[HSE06 hybrid DFT] ZnS (space group P3m1), Fe substituting for Zn (site 1 of 8), 1 in 24 (remark: doubtful: it includes the strain energy of another functional's geometry): substitution energy = 0.33 eV